Simulation summary

Q: What does DFT (r2SCAN) give for an O atom (bonded to 3 In; 3.32 Å from the defect) at an O vacancy (charge 0; the missing O was bonded to 4 In; nearest metals In at 2.0 Å, In at 2.1 Å, In at 2.5 Å, In at 2.5 Å and Ga at 3.5 Å) in a-InGaZnO$_{4}$ at a low density of 5.53 g/cm³ (remark: not checked against measurements; a learned potential made the glass; with the core hole its sign may differ)?
A: The initial-state contribution to the O 1s binding energy shift from the average over O atoms in the defect-free film is -0.27 eV and the change in the atom's initial-state O 1s binding energy on introducing the defect is 0.02 eV.